Computed values

formula, symmetry, method, result
IrAuSn4, P4/mmm, DFT-r2SCAN, volume 23.2 Å^3/atom
ordered TiPtGe0.5Si0.5, P-4m2, DFT-PBEsol, softest optical mode frequency at q = 0 (negative if unstable) 113.1 cm^-1
SiC2N4, Pn-3m, r2SCAN+D4, low-frequency dielectric constant 4.5
ordered Mg0.4Zn0.6O, I-4m2, PET-OMAD-S+D3(BJ) (machine-learned potential), isotropic shear modulus μ (Hill approximation) 40.35 GPa; Young's modulus (Voigt–Reuss–Hill average) 110.3 GPa; c11 211.1 GPa; c12 80.97 GPa; c13 124.2 GPa; c33 161.6 GPa